DFT results

DFT (PBEsol) run on Nb-Al-Co compound NbAlCo₄ in F4̄3m, No. 216 finished: net spin moment = 0.1 μB per atom
rev-vdW-DF2 run on AlB4N4P in R3m, +3.6% shear strain between [11-20] and [1-100] finished: electronic DOS in a window of about ±0.2 eV centered on the Fermi energy = 0.028 states/eV per atom